formula	space group	system	functional	remark	result	experiment
hexagonal Mn₂IrN(112̄0) surface	P6̄m2, no. 187	11.9 Å film	GGA-PBEsol	doubtful	DOS within ~0.2 eV of EF 0.939 states/eV per atom; spin polarisation of the electronic states near the Fermi level 4.65 %; highest spin moment of any atom 2.508 Bohr magnetons	-
Nb2Pt	I4/mcm	(101) surface, 12.0 Å film	HSE	-	DOS within ~0.2 eV of EF 0.769 states/eV per atom	-
SrAuP	-	(100) film, about 8 Å thick (on the ordered crystal's own axes)	r²SCAN	-	DOS within ~0.2 eV of EF 0.374 states/eV per atom	-
orthorhombic Au₂Ag(100) surface	Cmcm, no. 63	6.1 Å film	r2SCAN+D3(BJ)	doubtful	DOS within ~0.2 eV of EF 0.322 states/eV per atom	-
monoclinic Sc₃Ag₂Ga₄(010) surface	C2/m, no. 12	8.8 Å film	GGA-PBEsol	-	DOS within ~0.2 eV of EF 0.616 states/eV per atom	-
trigonal Ca₂Pd₆Sn	P3̄m1, no. 164	-	WC	-	DOS within ~0.2 eV of EF 0.403 states/eV per atom	-
tetragonal VRu₄Ge₃(100) surface	I4/mmm, no. 139	6.3 Å film	r²SCAN	-	DOS within ~0.2 eV of EF 0.494 states/eV per atom; highest spin moment of any atom 0.000 Bohr magnetons	-
ZnSn4	Ccce	(010) surface, 11.8 Å film	HSE	doubtful	DOS within ~0.2 eV of EF 0.341 states/eV per atom	-
tetragonal Co₃Al₂Si(110) surface	P4/mmm, no. 123	5.9 Å film	HSE	-	DOS within ~0.2 eV of EF 0.224 states/eV per atom; spin polarisation of the electronic states near the Fermi level 38.79 %; highest spin moment of any atom 1.768 Bohr magnetons	-
monoclinic PdSnSe₄	P2/m, no. 10	-	TM	-	DOS within ~0.2 eV of EF 0.147 states/eV per atom	-
monoclinic Li₂HgHF₆(100) surface	C2/m, no. 12	5.6 Å film	GGA-PBEsol	-	DOS within ~0.2 eV of EF 0.393 states/eV per atom	-
trigonal Sr₂Ag₂PBi	P3m1, no. 156	-	N12	-	DOS within ~0.2 eV of EF 0.090 states/eV per atom	-
VPd2NiGe2	P21/m	(100) surface, 12.4 Å film	HSE	-	DOS within ~0.2 eV of EF 0.433 states/eV per atom	-
hexagonal ScZn₂	P6/mmm, no. 191	-	TASK	-	DOS within ~0.2 eV of EF 0.471 states/eV per atom; mean Fermi velocity ⟨vF⟩ 6.076 10⁵ m/s	-
TiTa8	I4/mmm	(100) surface, 14.7 Å film	r²SCAN	-	DOS within ~0.2 eV of EF 1.116 states/eV per atom	-
cubic Mn₃Ir	Pm3̄m, no. 221	-	GGA-PBEsol	-	DOS within ~0.2 eV of EF 1.412 states/eV per atom; spin polarisation of the electronic states near the Fermi level 7.49 %; highest spin moment of any atom 0.278 Bohr magnetons	Mn3Ir (phase not stated): ordered moment 2.6 μB (for Mn)
SrTl₃	-	(111) thin film, about 8 Å thick, with Ca for the outermost Sr	LDA+SOC	doubtful: the k-mesh, or the interpolation on it, may be too coarse	DOS within ~0.2 eV of EF 0.550 states/eV per atom	-
tetragonal CaCuAs	I4₁md, no. 109	-	r2SCAN-L	-	DOS within ~0.2 eV of EF 0.264 states/eV per atom	-
rhombohedral SrAu₂Cu(101̄0) surface	R3̄m, no. 166	7.7 Å film	r²SCAN	doubtful	DOS within ~0.2 eV of EF 0.292 states/eV per atom	-
tetragonal CaMgBi(100) surface	I4/mmm, no. 139	6.8 Å film	r2SCAN+SOC	doubtful	DOS within ~0.2 eV of EF 0.437 states/eV per atom	-
monoclinic Ag₃Al₇(110) surface	C2/m, no. 12	5.8 Å film	r²SCAN	doubtful	DOS within ~0.2 eV of EF 0.288 states/eV per atom	-
Sr₂Cu	-	(110) thin film, about 8 Å thick	HSE	-	DOS within ~0.2 eV of EF 0.778 states/eV per atom	-
hexagonal BaAuSn	P6̄m2, no. 187	-	GGA-PBEsol	-	DOS within ~0.2 eV of EF 0.511 states/eV per atom; mean Fermi velocity ⟨vF⟩ 4.798 10⁵ m/s; GH 19.13 GPa; Young's modulus E in the Hill approximation 49.78 GPa; elastic modulus C11 99.31 GPa; elastic modulus C12 46.50 GPa	-
LaNiCu2	P-1	(001) surface, 12.0 Å film	r²SCAN	-	DOS within ~0.2 eV of EF 0.568 states/eV per atom	-